Calculated properties

C$_{18}$H$_{19}$N in #5 by r2SCAN+rVV10 → elastic tensor component C$_{11}$ 16.7 GPa, elastic tensor component C$_{12}$ 7.7 GPa, elastic tensor component C$_{13}$ 2.8 GPa, elastic tensor component C$_{22}$ 15.5 GPa, elastic tensor component C$_{23}$ 5.4 GPa, elastic tensor component C$_{33}$ 35.3 GPa
PtAsTe4 in C2/m by r2SCAN+rVV10 → elastic tensor component C$_{46}$ 1.9 GPa